First-principles data

the study of doping limits (r2SCAN+rVV10, against HSE06's band edges) predicts that trigonal AlAs₈In₇ [P3m1] has a VBM-referenced Fermi energy at the hole-doping limit of -0.66 eV and an n-type pinning energy below the CBM of -0.90 eV. DFT-PBEsol gives rhombohedral Na₃S₁₆Sc₈Zr₃ [R3m] a bulk modulus B0 of 64 GPa. hybrid DFT (HSE06) gives triclinic Ge₁₆O₄₇SeTi₈ [P1] a volume of 13.1 Å^3/atom. r2SCAN+rVV10 gives Cu4NiPt4IrTe11I4 [C2/m] a volume of 26.2 Å^3/atom. DFT (r2SCAN) predicts that orthorhombic MgO₅WY [Pbam] has a volume of 12.0 Å^3/atom. DFT (r2SCAN) gives cubic Ru₃Ta [Pm3̄m] a volumetric mass density of 13.85 g/cm³, an E_compound − E_competing phases of 65 meV per atom, a cohesive energy of the solid of 6.91 eV/atom and a density of states at the Fermi level of 1.02 per eV per atom. DFT (r2SCAN) predicts that triclinic B₂₃HNb₁₁V [P1] has a ΔHf of -0.72 eV/atom. DFT (r2SCAN) gives Ti4WGe5Sb5 [Fmmm] a volume of 19.5 Å^3/atom.